Calculated properties

HSE06 run on ZnI2, sheet finished: calculated largest gap near EF = 3.900 eV, calculated energy gap between occupied and unoccupied states = 3.900 eV
LDA run on indium antimonide, point defect V(Sb)⁰, 32-atom cell, Sb-rich growth conditions finished: formation energy E_f = 2.43 eV